Computed values

Crystal, Space group, Method, Remark, Relative energy vs. the P63/mmc polymorph [meV/atom]
Co2Sn3, C2/m, BEEF-vdW, doubtful: it includes the strain energy of another functional's geometry, 77.99
HfSb, "R3m, #160", PET-OMat-S (machine-learned potential), -, 35.31